Simulation summary

Q: What does r²SCAN+U give for La3MoO6 in R-3, no. 148?
A: The crystal density is 6.12 g/cm^3 and the energy above the convex hull of competing phases is 45 meV atom⁻¹.

Task: estimate the DFT (r2SCAN) result for scandium vanadate (ScVO4) in P2/c, no. 13.
Answer: crystal density 4.34 g/cm^3 and atomization energy per atom 6.41 eV atom⁻¹
Experiment gives ScVO4 (I41/amd) a density of 3600 kg/m³, or 3.6 g/cm³.

Task: estimate the DFT (r2SCAN) result for SrSc2TiS6 in R-3.
Answer: crystal density 2.84 g/cm^3, energy above the convex hull of competing phases 30 meV atom⁻¹ and atomization energy per atom 5.26 eV atom⁻¹

Task: estimate the DFT (r2SCAN) result for Ca3SnO4 in P21/m, no. 11.
Answer: crystal density 4.29 g/cm^3, energy above the convex hull of competing phases 70 meV atom⁻¹ and atomization energy per atom 5.34 eV atom⁻¹

Q: What does DFT (r2SCAN) give for calcium chromite (CaCr2O4) in Pmma, no. 51?
A: The crystal density is 4.26 g/cm^3, the energy above the convex hull of competing phases is 19 meV atom⁻¹ and the atomization energy per atom is 5.63 eV atom⁻¹.
Experimentally, CaCr2O4 (β, Pnma) has a density of 4.87 g/cm³.

Task: estimate the r²SCAN+rVV10 result for VTeF in Cmc21.
Answer: crystal density 5.86 g/cm^3, energy above the convex hull of competing phases 44 meV atom⁻¹, atomization energy per atom 4.53 eV atom⁻¹ and density of states at the Fermi energy 0.03 per eV per atom

Task: estimate the DFT (r2SCAN) result for AlHfVO6 in P2/c, no. 13.
Answer: crystal density 6.57 g/cm^3, energy above the convex hull of competing phases 49 meV atom⁻¹ and atomization energy per atom 6.64 eV atom⁻¹

Task: estimate the r²SCAN+U result for Cu2PdO3 in C2/c, no. 15.
Answer: crystal density 6.86 g/cm^3 and energy above the convex hull of competing phases 2 meV atom⁻¹

Task: estimate the DFT (r2SCAN) result for Al7B16 in Pmmm, no. 47 (NM calculation).
Answer: crystal density 3.01 g/cm^3, atomization energy per atom 5.44 eV atom⁻¹ and density of states at the Fermi energy 0.104 per eV per atom

Q: What does DFT (r2SCAN) give for Bi4MnFe3O12 in Cc, no. 9?
A: The crystal density is 8.36 g/cm^3, the energy above the convex hull of competing phases is 26 meV atom⁻¹ and the atomization energy per atom is 4.54 eV atom⁻¹.

Task: estimate the r²SCAN+rVV10 result for MnCuZnP2 in P1, no. 1.
Answer: crystal density 5.69 g/cm^3, energy above the convex hull of competing phases 98 meV atom⁻¹, atomization energy per atom 3.53 eV atom⁻¹ and density of states at the Fermi energy 0.27 per eV per atom

Q: What does DFT (r2SCAN) give for LiGeO2 in Pccn, no. 56?
A: The crystal density is 3.71 g/cm^3 and the atomization energy per atom is 4.67 eV atom⁻¹.